Task: estimate the r2SCAN on PBEsol geometries result for Ti72Al18O10 (amorphous) (structure obtained by quenching the liquid) (remark: a learned potential made the glass).
Answer: density of states at the Fermi level 0.91 states/(eV atom)

Task: estimate the r2SCAN result for a free-standing 3.95 nm thick (110) film of OsSi in Pm-3m (19 atomic layers).
Answer: density of states at the Fermi level 0.201 states/(eV atom)

Q: What does PBEsol give for C atoms randomly occupying interstitial sites in Al3 Ru2 in I4/mmm (concentration of 6.0 per 100 host sites)?
A: The density of states at the Fermi level is 0.30 states/(eV atom).

Q: What does RPBE on rescaled PBEsol geometries give for a freestanding (111) thin film (t = 0.2 nm) of Ni in Fm-3m (thickness of 1 atomic plane)?
A: The density of states at the Fermi level is 2.29 states/(eV atom).

Q: What does LDA on PBEsol geometries give for Ti72Si18C10 (amorphous) (structure obtained by quenching the liquid) (remark: a learned potential made the glass)?
A: The density of states at the Fermi level is 1.0 states/(eV atom).

Task: estimate the r2SCAN on PBEsol geometries result for randomly placed Si atoms on Al sites in Al3Sc in Pm-3m (5.8 per 100 lattice sites, or 8% of the Al sites).
Answer: density of states at the Fermi level 0.32 states/(eV atom)

Task: estimate the LDA on PBEsol geometries result for O atoms randomly occupying interstitial sites in Co2 Si1 in Pnma (6.2 per 100 host sites, ferromagnetic initial configuration) (remark: any ferromagnetism of this host is weak, and may not be real).
Answer: density of states at the Fermi level 0.90 states/(eV atom)

Task: estimate the PBEsol on rescaled r2SCAN geometries result for a free-standing 0.63 nm thick (01-12) film of Pt2Al3 in P-3m1 (9 atomic layers).
Answer: density of states at the Fermi level 0.365 states/(eV atom)

Task: estimate the PBEsol result for a random distribution of W on the Hf sublattice of Hf1 N1 in Fm-3m (12.0 defects per 100 lattice sites, i.e. 24% of the Hf sublattice).
Answer: density of states at the Fermi level 0.26 states/(eV atom)

Q: What does LDA on PBEsol geometries give for randomly placed Ti atoms on Rh sites in Rh in Fm-3m (5.8 per 100 lattice sites)?
A: The density of states at the Fermi level is 1.2 states/(eV atom).

Q: What does RPBE on rescaled PBEsol geometries give for a freestanding (11-20) thin film (t = 1.1 nm) of Co in P6_3/mmc (9-atomic-layer-thick film) (remark: a lower magnetic state may have been missed)?
A: The density of states at the Fermi level is 0.932 states/(eV atom).

Task: estimate the r2SCAN on PBEsol geometries result for a random distribution of Ta on the Ir sublattice of Ir in Fm-3m (concentration of 2.9 per 100 host sites).
Answer: density of states at the Fermi level 0.83 states/(eV atom)

Q: What does r2SCAN on PBEsol geometries give for randomly placed Ag atoms on Ta sites in Ta in Im-3m (6.0 per 100 lattice sites)?
A: The density of states at the Fermi level is 1.0 states/(eV atom).

Task: estimate the r2SCAN on PBEsol geometries result for a random distribution of Zr on the Ti sublattice of Si2 Ti1 in Fddd (11.9 defects per 100 lattice sites, i.e. 36% of the Ti sublattice).
Answer: density of states at the Fermi level 0.34 states/(eV atom)

Q: What does PBEsol + non-self-consistent spin-orbit coupling on rescaled r2SCAN geometries give for a freestanding (100) thin film (t = 0.73 nm) of Al1 Pt1 in P2_13 (6 atomic planes, top and bottom both Al/Pt-terminated, each 0.92 Å from the next Al/Pt layer inward as cut, ordered overlayer of 4.2 F adatoms per nm² on the upper surface)?
A: The density of states at the Fermi level (per atom of the conductor) is 0.268 states/(eV atom).

Q: What does r2SCAN give for a freestanding (111) thin film (t = 0.49 nm) of Al1 Sc1 in Pm-3m (5 atomic planes, top and bottom surfaces terminated by aluminum) (remark: partly reconstructed from the ideal cut; magnetic here, unlike the bulk, perhaps spuriously; functionals differ widely on its moments)?
A: The density of states at the Fermi level is 0.733 states/(eV atom).